Computed values

indium gallium arsenide InGa2As3 (P3m1); DFT (LDA); V/N: 24.0 A^3/atom
Hf3N4 (Fd-3m); DFT-PBEsol (remark: doubtful); elastic constant C11: 331.3 GPa
lanthanum yttrium aluminum oxide LaYAl2O6 (P4/mmm); HSE06@PBE; calculated bandgap: 4.93 eV
ordered Sn0.5Ge0.5Pb7 (P-42m); DFT-PBE (remark: without LO-TO splitting); highest optical phonon frequency at Γ: 153 cm⁻¹
nickel monoaluminide (NiAl) (R-3m), biaxially strained by -0.8% in the (0001) plane; PET-OMat-S (machine-learned potential) (remark: without LO-TO splitting); highest optical phonon frequency at Γ: 341 cm⁻¹
manganese iridium silicide Mn2IrSi2 (Pnnm); DFT-PBE; ΔE_f: -0.25 eV per atom
ZrAlB4 (Pmmm); DFT-PBE; V/N: 9.4 A^3/atom
GST225 (Ge2Sb2Te5) (P-1), ordering with P-1 symmetry, 50% of pairs unlike; HSE03 (remark: doubtful: it includes the strain energy of another functional's geometry); ΔE vs. Cm order: -0.896 meV per atom